When near-interfacial O_i defect in a SiO2/Si3N4 stack (depth of 5.5 Å in amorphous SiO2 from interface 1, 2 Si neighbor(s) in charge state 0, 2 Si neighbor(s) in charge state -2) is calculated with r2SCAN (remark: one site in one model; the defect moves or rebonds away from this site; not converged with the cell's size; its depth differs with its charge; the same calculation in HSE06 missed its lab check), the thermodynamic transition level ε(0/-2) relative to the valence band maximum of amorphous Si3N4 is 0.92 eV.